{"formula": "VWSi", "sg": "#189", "xc": "PET-OMat-S (machine-learned potential)", "second-order elastic constant C44 [GPa]": 93.10, "max. Γ phonon freq. (computed cell) [1/cm]": 483.3, "polycrystalline Poisson's ratio ν (Hill average)": 0.309, "polycrystalline P-wave velocity [km/s]": 5.784, "transverse elastic wave velocity in the polycrystal [km/s]": 3.039, "elastic Debye temperature θD [K]": 417.5}
{"formula": "Zn5S2Se2Te", "sg": "#119", "xc": "Stillinger-Weber (force field)", "second-order elastic constant C44 [GPa]": 31.30, "polycrystalline Poisson's ratio ν (Hill average)": 0.339, "polycrystalline P-wave velocity [km/s]": 5.045, "transverse elastic wave velocity in the polycrystal [km/s]": 2.491, "elastic Debye temperature θD [K]": 293.3}